We ran SOGGA on HfTiSi (No. 69) and found that its density of electronic states g(E) within roughly 0.2 eV on either side of the Fermi level is 0.498 states/eV per atom.
We ran DFT (PBEsol) on CuIn (No. 194) (+3% uniaxial strain parallel to [1-100]) and found that its density of electronic states g(E) within roughly 0.2 eV on either side of the Fermi level is 0.424 states/eV per atom, its average Fermi velocity is 10.39 10⁵ m/s, its E_strained − E_unstrained is 1.550 meV per atom and its uniaxial stress (tension positive) is 1.127 GPa.
When LiCu2BiS4 (No. 121) (-0.75% (001) biaxial strain) is calculated with MS1, the density of electronic states g(E) within roughly 0.2 eV on either side of the Fermi level is 0.392 states/eV per atom.
We ran DFT (PBEsol) on LaZn2P2 (No. 139) and found that its density of electronic states g(E) within roughly 0.2 eV on either side of the Fermi level is 0.287 states/eV per atom, its shear modulus (VRH average) is 44.14 GPa, its Hill Young's modulus EH is 113.6 GPa, its elastic tensor component C11 is 182.2 GPa, its elastic tensor component C12 is 53.05 GPa and its elastic tensor component C13 is 47.58 GPa.
We ran DFT (LDA) on TiRhAl2 (No. 139) (at 4.5 GPa) and found that its density of electronic states g(E) within roughly 0.2 eV on either side of the Fermi level is 1.028 states/eV per atom, its average Fermi velocity is 2.008 10⁵ m/s, its spin polarization near EF is 67.34 % and its largest atomic spin magnetic moment is 0.893 Bohr magnetons.
When Ti6N (No. 162) is calculated with hybrid DFT (HSE06), the density of electronic states g(E) within roughly 0.2 eV on either side of the Fermi level is 0.438 states/eV per atom, the shear modulus (VRH average) is 94.31 GPa, the Hill Young's modulus EH is 234.6 GPa, the elastic tensor component C11 is 281.4 GPa, the elastic tensor component C12 is 89.57 GPa and the elastic tensor component C13 is 78.73 GPa.
When NiAg3 (No. 221) is calculated with hybrid DFT (HSE06) (remark: doubtful), the density of electronic states g(E) within roughly 0.2 eV on either side of the Fermi level is 0.289 states/eV per atom and the average Fermi velocity is 8.296 10⁵ m/s.
We ran DFT (LDA) on ScPd2InGa2 (P-3m1) and found that its density of electronic states g(E) within roughly 0.2 eV on either side of the Fermi level is 0.504 states/eV per atom.
When Fe2Co3Ge (No. 164) is calculated with DFT (r2SCAN), the density of electronic states g(E) within roughly 0.2 eV on either side of the Fermi level is 0.212 states/eV per atom, the spin polarization near EF is 39.40 % and the largest atomic spin magnetic moment is 3.152 Bohr magnetons.
We ran AM05+SOC on WMnMoAl (F-43m) and found that its density of electronic states g(E) within roughly 0.2 eV on either side of the Fermi level is 0.821 states/eV per atom, its largest atomic spin magnetic moment is 1.785 Bohr magnetons and its highest atom-resolved orbital moment mL in absolute value is 0.061 Bohr magnetons.
We ran optB88-vdW on MgHfAg4 (No. 65) (at 6 GPa) and found that its density of electronic states g(E) within roughly 0.2 eV on either side of the Fermi level is 0.394 states/eV per atom.
When HfZn2 (No. 164) is calculated with LDA (VWN), the density of electronic states g(E) within roughly 0.2 eV on either side of the Fermi level is 0.378 states/eV per atom.
When Ti4ZnAlN2 (No. 187) is calculated with TM, the density of electronic states g(E) within roughly 0.2 eV on either side of the Fermi level is 0.415 states/eV per atom.
When InBSb2 (No. 115) (+1% uniaxial strain parallel to [100]) is calculated with r2SCAN+D4, the density of electronic states g(E) within roughly 0.2 eV on either side of the Fermi level is 0.078 states/eV per atom, the E_strained − E_unstrained is 0.675 meV per atom and the uniaxial stress (tension positive) is 0.815 GPa.
We ran WC on La3Ge (No. 139) (cell parameters taken from La3Sn) and found that its density of electronic states g(E) within roughly 0.2 eV on either side of the Fermi level is 1.273 states/eV per atom and its average Fermi velocity is 3.750 10⁵ m/s.
When ScIr2Al3 (No. 191) is calculated with LAK, the density of electronic states g(E) within roughly 0.2 eV on either side of the Fermi level is 0.586 states/eV per atom.
When MgTiNi4 (No. 216) (cell parameters taken from MgHfNi4) is calculated with DFT (r2SCAN), the density of electronic states g(E) within roughly 0.2 eV on either side of the Fermi level is 0.734 states/eV per atom, the Drude ħω_p (rms average over x, y and z) is 2.619 eV and the direction-averaged resistivity scaling figure of merit (ρ0λ) is 18.95 10⁻¹⁶ Ω m².
We ran DFT (LDA) on WC-type niobium mononitride (No. 187) (-1% uniaxial strain parallel to [11-20]) and found that its density of electronic states g(E) within roughly 0.2 eV on either side of the Fermi level is 0.125 states/eV per atom, its E_strained − E_unstrained is 2.019 meV per atom and its uniaxial stress (tension positive) is -5.737 GPa.
We ran DFT (PBEsol) on CuHf3N4 (Pm-3m) and found that its density of electronic states g(E) within roughly 0.2 eV on either side of the Fermi level is 0.289 states/eV per atom, its shear modulus (VRH average) is 151.1 GPa, its Hill Young's modulus EH is 381.7 GPa, its elastic tensor component C11 is 525.5 GPa, its elastic tensor component C12 is 140.1 GPa and its elastic tensor component C44 is 128.3 GPa.
We ran DFT (r2SCAN) on In3O2 (R-3m) and found that its density of electronic states g(E) within roughly 0.2 eV on either side of the Fermi level is 0.347 states/eV per atom.
When CuCd (No. 62) (cell parameters taken from PdCd) is calculated with DFT (r2SCAN), the density of electronic states g(E) within roughly 0.2 eV on either side of the Fermi level is 0.306 states/eV per atom.
We ran WC on platinum (+1% (110) biaxial strain) and found that its density of electronic states g(E) within roughly 0.2 eV on either side of the Fermi level is 1.796 states/eV per atom, its average Fermi velocity is 4.291 10⁵ m/s, its Drude ħω_p (rms average over x, y and z) is 8.713 eV, its direction-averaged resistivity scaling figure of merit (ρ0λ) is 3.517 10⁻¹⁶ Ω m², its E_strained − E_unstrained is 3.331 meV per atom and its average in-plane normal stress (+ tensile, − compressive) is 3.627 GPa. As measured, unstrained Pt (Fm-3m) has a plasma energy of 6.6 eV (300 K, infrared Drude fit).
We ran r2SCAN+rVV10+SOC on ordered Al0.5In0.5Sc (No. 63) (cell parameters taken from MgSc2In) and found that its density of electronic states g(E) within roughly 0.2 eV on either side of the Fermi level is 0.563 states/eV per atom.
When aluminum (No. 191) is calculated with r2SCAN-L, the density of electronic states g(E) within roughly 0.2 eV on either side of the Fermi level is 0.407 states/eV per atom and the average Fermi velocity is 14.26 10⁵ m/s.